orthorhombic AlGaTe5 (Cmc2_1, orthorhombic) was studied in DFT (LDA) (remark: doubtful: it includes the strain energy of another functional's geometry), where its enthalpy of formation equals -0.2 eV per atom.
monoclinic Sr2Ca2Mg2P2BiSb (Cm, monoclinic) was studied in DFT-HSE06, where its enthalpy of formation equals -1.1 eV per atom.
rhombohedral In6AlP2As5 (R3m, rhombohedral) was studied in DFT-HSE06, where its enthalpy of formation equals -0.4 eV per atom.
In the lab, Bi2O3 (P21/c) shows a formation enthalpy of -574 kJ/mol (monoclinic, 298 K). alpha-bismuth oxide was studied in DFT-r2SCAN (remark: doubtful: it includes the strain energy of another functional's geometry), where its enthalpy of formation equals -1.3 eV per atom.